crystal & symmetry & case & functional & remark & result \\
\hline
reaction SiH$_3$CH$_3$* → SiH$_2$CH$_3$* + H* on Ni-terminated δ-Ni$_2$Si(100) (axes b < a < c) precovered with 2.9 PF$_3$ per nm² & - & 1.05 nm² cell & harmonic transition-state theory on r2SCAN+rVV10//rev-vdW-DF2 & the same calculation in rev-vdW-DF2 missed its lab check on clean surfaces' barriers; the layer rearranges into a higher form than its reference, and a lower one may exist & log10 of the site-normalized backward rate constant in s⁻¹ at unit coverages, 300 °C 6.0; log10 of the reactive sticking coefficient at 300 °C, neglecting site blocking by the layer 0.0 \\
clean Si(001)-(2×1) surface & - & band of the antisymmetric C-H stretch of CH3 bonded to Ge (2 modes per cell) at the reacting site after the step GeH3CH3(g) → GeH2CH3* + H* (at the two atoms of one dimer (bare Si and bare Si)), 2.4 nm² cell & DFT-PBEsol & not checked against measurements; the product may have lower forms; rough, from few k-points & infrared intensity per cell, sum of the two in-plane polarizations 3.1 km/mol \\
loss of one H atom from adsorbed CH$_2$CCH$_2$ to the surface, forming CH$_2$CCH* and H*, on Al-terminated NiAl(100) & - & - & harmonic transition-state theory on RPBE//rev-vdW-DF2 & - & log10 of the forward rate constant in s⁻¹ at 200 °C 2.6; log10 of the forward rate constant in s⁻¹ at 300 °C 4.4; log10 of the forward rate constant in s⁻¹ at 400 °C 5.7; log10 of the site-normalized backward rate constant in s⁻¹ at unit coverages, 300 °C 2.5; log10 of the reactive uptake coefficient per gas-surface collision at T = 300 °C 0.0 \\
hfac* → CF$_3$C(O)CC(CF$_3$)O* + H* on the Ir(100) surface & - & hfac: hexafluoroacetylacetonate & harmonic transition-state theory on rev-vdW-DF2 & this method missed its lab check on barriers & log10 of the forward rate constant in s⁻¹ at 200 °C 5.9; log10 of the forward rate constant in s⁻¹ at 300 °C 7.2; log10 of the forward rate constant in s⁻¹ at 400 °C 8.1; log10 of the site-normalized backward rate constant in s⁻¹ at unit coverages, 300 °C 4.1 \\
Al(CH$_3$CH(CH$_2$)CH$_3$)3Cl* → Al(CH$_3$CH(CH$_2$)CH$_3$)3* + Cl* on the Al-terminated D0₂₃ ZrAl$_3$(110) surface & - & - & harmonic transition-state theory on optB88-vdW//rev-vdW-DF2 & the same calculation in rev-vdW-DF2 missed its lab check on barriers; a reactant or product has no intact minimum & log10 of the forward rate constant in s⁻¹ at 200 °C 9.1; log10 of the forward rate constant in s⁻¹ at 300 °C 9.8; log10 of the forward rate constant in s⁻¹ at 400 °C 10.3 \\
B4 ZnO & - & point defect Pb$_\text{Zn}$, net spin 0 μB at charge +2 and 1 μB at charge +1 & DFT-r2SCAN & such energies were too low in their lab check & vertical emission energy for radiative electron capture at charge state +2 0.43 eV; E$_{abs}$ for hole photoemission to the valence band from q = +2 (vertical) 0.83 eV \\
amorphous In-Zn oxide (In:Zn = 1:3) & - & O atom (bonded to 3 In and 1 Zn at 2.09 to 2.21 Å), defect-free, quenched sample 7 & DFT-r2SCAN & such values missed their lab check; a learned potential made the glass & oxygen-17 quadrupolar coupling C_Q 2.75 MHz; electric-field-gradient (EFG) asymmetry η 0.85 \\
O(2×1)/Mo(110) with threefold-hollow adsorption at θ_O = 0.5 & - & Cl atom (bonded to Hf, and to 2 Mo of the surface) of intact adsorbed HfCp2Cl2, coverage 0.89 per nm² & r2SCAN ΔSCF on r2SCAN+rVV10 geometries & its lab check passed, but had no case like this & E$_B$(Cl 2p3/2) (E$_F$ = 0, calibrated to one experimental line) 198.97 eV \\
Nb & Im-3m & Cr migration by the vacancy mechanism, path: the lowest for long-range travel, on Nb's site, paired with a vacancy of Nb & DFT-PBEsol & an unconfirmed saddle & migration barrier 1.28 eV \\
amorphous Ga-Zn oxide (Ga:Zn = 1:5) & - & O atom (bonded to 4 Zn; 2.97 Å from the defect) at an O vacancy holding one H (charge +1; as H on metal; the missing O was bonded to 1 Ga and 3 Zn; nearest metals Zn at 1.9 Å, Ga at 2.0 Å, Zn at 2.0 Å, Zn at 2.4 Å and Zn at 3.1 Å) & DFT-r2SCAN & such values missed their lab check; a learned potential made the glass; the sign means little, as η is near 1 & oxygen-17 quadrupolar coupling C_Q 1.43 MHz; electric-field-gradient (EFG) asymmetry η 0.91 \\
monoclinic HfO2 & P21/c & Sc on Hf's site next to a vacancy of O, on the O site with 4 Hf neighbours at a mean 2.20 Å, net spin 0 μB at charge -1 and 1 μB at charge -2 & DD-r2SCAN & the pair isn't bound at some charges; such values missed their lab check & Franck–Condon shift d$_{FC}$ in charge state -1, from the geometry of charge state -2 0.80 eV; Huang–Rhys factor S for relaxation in charge state -1 from the geometry of charge state -2 21; energy of the effective phonon mode at charge -1, 1D configuration coordinate for the -1/-2 transition 30 meV; energy of the effective phonon mode at charge -2, 1D configuration coordinate for the -1/-2 transition 29 meV \\
cubic diamond (C) & - & Al$_\text{C}$-Mg$_\text{C}$ associate, charge +1, spin 1, about C3v symmetry, nucleus: Mg with 6 C at 1.99 to 2.25 Å and 1 Al at 2.12 Å, part of the defect, 1.99 Å from the atom with the most spin & PBEsol on HSE06 geometries & the isotropic part lacks core polarization & ²⁵Mg isotropic hyperfine coupling constant 6.05 MHz; anisotropic ²⁵Mg hyperfine coupling constant b (A∥ = a + 2b) 1.45 MHz \\
non-crystalline In-Zn oxide of metal composition In:Zn = 1:2 & - & O atom (bonded to 2 In and 2 Zn; to 2 In and 3 Zn without the defect; 2.66 Å from the defect) at an O vacancy holding one H (charge +1; as H on metal; the missing O was bonded to 1 In and 3 Zn; nearest metals Zn at 1.7 Å, Zn at 2.0 Å, Zn at 2.3 Å, In at 2.8 Å and In at 3.1 Å) & LAK on r2SCAN geometries & such values missed their lab check; a learned potential made the glass; includes a lasting rearrangement of the glass & oxygen-17 quadrupolar coupling C_Q 2.80 MHz \\
mono-H-terminated Ge(111), one H per top-layer Ge & - & etch step (*Ge)2GeCl2 + Cl(g) → (*Ge)GeCl3 + *Ge• (Cl• breaking the Ge-Ge back bond; once the site has reacted with 1 HCl), 1.25 nm² cell & RPBE//r2SCAN+rVV10 & r2SCAN+rVV10 missed its lab check on barriers; a barrierless path may exist; its electronic state is in doubt; semilocal DFT tends to lower or remove radicals' barriers & activation energy from the initial state -0.08 eV; backward reaction barrier 0.20 eV; overall barrier (largest rise from any state to a later one) 0.00 eV \\
H$_2$* dissociation to 2 H* on CH$_3$/Ru(0001) at a coverage of 6.9 CH$_3$/nm² & - & 1.02 nm² cell & harmonic transition-state theory on rev-vdW-DF2 & this method missed its lab check on clean surfaces' barriers & log10 of the site-normalized backward rate constant in s⁻¹ at unit coverages, 300 °C 10.4; log10 of the reactive sticking coefficient at 300 °C, neglecting site blocking by the layer 0.0 \\
PtAl$_2$ & Fm-3m & point defect N$_\text{i}$, most stable site, N next to 4 Al, host Pt displaced off the lattice sites & DFT-r2SCAN & rough, from a coarse k-mesh & relaxation volume 0.6 Å^3 \\
non-crystalline In-Zn oxide of metal composition In:Zn = 5:1 & - & In atom (bonded to 4 O; 3.32 Å from the defect) at interstitial H (charge +1; as a hydroxyl; nearest metals In at 2.6 Å, In at 2.8 Å, In at 2.9 Å, In at 2.9 Å and In at 3.1 Å) & HSE06 on r2SCAN geometries & such values missed their lab check, which had only other elements; a learned potential made the glass & quadrupole coupling constant C_Q of ¹¹⁵In 193 MHz \\
amorphous 3:1:2 indium-gallium-zinc oxide & - & O atom (neighbours Ga at 1.83 Å (which has 4 O), Ga at 1.96 Å (4 O), In at 2.16 Å (4 O); 2.37 Å from the defect) at interstitial H (charge -1; as H on metal; nearest metals Ga at 1.7 Å, In at 1.9 Å, In at 2.3 Å, Zn at 3.2 Å and Ga at 3.5 Å) & DFT-r2SCAN & such values missed their lab check; a learned potential made the glass; usually not the lowest form at this charge & oxygen-17 quadrupolar coupling C_Q 4.58 MHz; electric-field-gradient (EFG) asymmetry η 0.34 \\
pristine Cu$_2$O(111) surface & - & etch step COF2(g) → COF (on 1 Cu and 1 O) + F (on 2 Cu), with the surface's Cu-Cu formed, and Cu-Cu, Cu-Cu, Cu-O and Cu-O parted (COF2 breaking its C-F bond), 1.24 nm² cell & HSE06-D3(BJ)//r2SCAN+rVV10 & not checked against measurements; the path starts from an adduct; the reference surface relaxed to a lower form; the saddle covers only a later part of the step; the surface is metastable, as it has a lower form & E(TS) − E(adsorbed state) 0.18 eV; TS energy relative to separated reactants -0.75 eV; overall barrier (largest rise from any state to a later one) 0.18 eV \\
SiI$_3$CH$_3$* on Si-terminated Mo$_5$Si$_3$(110) & - & - & RPBE//rev-vdW-DF2 & the same calculation in rev-vdW-DF2 missed its lab check & adsorption energy (negative values indicate binding) 0.30 eV; E$_f$ (vs. CH$_4$(g), SiH$_4$(g), HI(g), H$_2$(g)) -1.29 eV \\
CdI$_2$-type ZnBr$_2$ on HfSe$_2$ in antiparallel AbC BaC stacking & - & sites lettered from the bottom, anions in capitals, strained to a common lattice & r2SCAN+rVV10 & not checked against measurements; rough, as the fitted sliding curve is poor & rigid-layer shear mode frequency 11.5 cm^-1 \\
the gas-phase ligand exchange CrO2Cl2 + Al(N(CH3)2)3 → CrO2(N(CH3)2)Cl + Al(N(CH3)2)2Cl & - & - & transition-state theory with Eckart tunneling on ωB97M-V//ωB97X-D3(BJ) & not checked against measurements; part of the path wasn't followed, so the barrier may be higher; overstated, as the saddle lies below the reactants & log10 per-collision reaction probability (HPL, 100 °C) -2.9; log10 per-collision reaction probability (HPL, 200 °C) -3.6; log10 per-collision reaction probability (HPL, 300 °C) -4.0; log10 per-collision reaction probability (HPL, 400 °C) -4.3 \\
amorphous InGaZnO$_4$ with a low mass density of 4.75 g cm⁻³ & - & O atom (bonded to 2 In and 1 Ga; 3.88 Å from the defect) at an O vacancy with one H 4.3 Å away (charge +1; as H on metal; the missing O was bonded to 2 In and 1 Ga; the metals nearest to the vacant site are Ga at 1.9 Å, In at 2.4 Å, In at 2.9 Å, Zn at 3.3 Å and Zn at 4.0 Å) & DFT-r2SCAN & such values missed their lab check; a learned potential made the glass & oxygen-17 quadrupolar coupling C_Q 3.16 MHz; electric-field-gradient (EFG) asymmetry η 0.86 \\
CHCHC* → CHC* + CH* on the (110) face of CsCl-type RuSi, Ru/Si-terminated, with an Si precoverage of 14.4 per nm² & - & 0.97 nm² cell & RPBE//rev-vdW-DF2 & the surface itself rearranges; an adsorbed state may be short-lived; the barrier may be far too high, as the path may not begin at the reactant's lowest pose; the products may have a lower form, or attract & reverse E$_a$ relative to isolated adsorbed products 1.93 eV \\
rutile (TiO$_2$) & - & vanadium dopant on a Ti site, charge +1, atom: O with 1 V at 1.76 Å and 2 Ti at 2.08 to 2.13 Å, 1.8 Å from the defect & PBEsol ΔSCF on r2SCAN geometries & such values missed their lab check & O 1s binding energy shift with respect to the pristine bulk 0.32 eV \\
exit-channel complex of the gas-phase InHCl$_2$ + AlH$_3$ → InH$_2$Cl + AlH$_2$Cl ligand exchange & - & singlet & ωB97M-V//ωB97X-D3(BJ) & not checked against measurements & ΔH(298 K) relative to separated reactants -191.4 kJ mol⁻¹ \\
Cu & Fm-3m & Br trapped at a vacancy, Br next to 12 Cu & DFT-r2SCAN & not checked against measurements; the small cell strains the interstitial, raising its energy & vacancy trapping energy of interstitial bromine neglecting zero-point energy (positive when trapping is favorable) 4.44 eV; ZPE-corrected binding energy of interstitial bromine to the vacancy (positive for attraction) 4.46 eV \\
polar orthorhombic (Pca21) HfO2 with La on 6.25% of the cation sites and compensating vacancies on 1.56% of the O sites, with the dopants filling adjacent cation planes in turn, normal to the polar phase's c axis & - & stress-free, Hf30La2O63 cell, single domain, axis 1 the long one and 3 along the polarization as counted from fluorite & DFT-HSE06 & not checked against measurements & piezoelectric stress coefficient e$_{33}$ -1.44 C/m2; piezoelectric stress coefficient e$_{31}$ -1.96 C/m2; piezoelectric stress coefficient e$_{32}$ -1.51 C/m2; piezoelectric stress coefficient e$_{15}$ -0.33 C/m2; piezoelectric stress coefficient e$_{24}$ 0.52 C/m2 \\
zinc-blende ZnS(110) with 1 ML of H$_2$S (one per surface Zn), one-third dissociated into SH and H & - & band of the S-H stretch of hydrogen-bonded SH2 bonded to Zn (the lower in wavenumber of 2 such; one mode per cell) at the reacting site after the step S-H* + MoO2Cl2 → S-MoO2Cl* + HCl, 1.2 nm² cell & rev-vdW-DF2 & not checked against measurements; the product may have lower forms & integrated IR absorption intensity per cell, polarised along the surface normal 22 km/mol \\
a bilayer of HfSSe (Se-Hf-S from the bottom) on HfSSe (S-Hf-Se from the bottom) in AbC AbC stacking & - & sites lettered from the bottom, anions in capitals & rev-vdW-DF2 & not checked against measurements & rigid-layer shear mode frequency 16.8 cm^-1; interlayer breathing frequency ω$_{LB}$ in the rigid-layer model 30.0 cm^-1 \\
non-crystalline In-Ga oxide of metal composition In:Ga = 2:1 & - & In atom (with a share of the trapped electrons; neighbours O at 2.17, 2.23, 2.23 and 2.28 Å; nearest metal In at 3.07 Å; 5.59 Å from the defect) at interstitial H (charge -1; as a hydroxyl; nearest metals In at 2.6 Å, In at 2.6 Å, Ga at 2.8 Å, Ga at 2.9 Å and In at 2.9 Å) & HSE06 ΔSCF on r2SCAN geometries & not checked against measurements; a learned potential made the glass; it may ionize in a larger cell; metals trap two of the electrons, and in HSE06 such forms are almost never as stable as charge +1; includes a lasting rearrangement of the glass; without the cell's charged background, about 0.2 eV higher per unit of positive charge & ΔE$_B$(In 3d) with respect to the pristine-film In average -0.66 eV \\
gaseous AsMe2(OSiMe3) & - & name: dimethyl(trimethylsiloxy)arsine & ωB97M-V//ωB97X-D3(BJ) & not checked against measurements; the ion is at best metastable & adiabatic electron affinity (optimised anion fragmented but still loosely held together) -0.30 eV; vertical detachment energy (VDE) of the anion as a loosely bound fragment complex 1.96 eV \\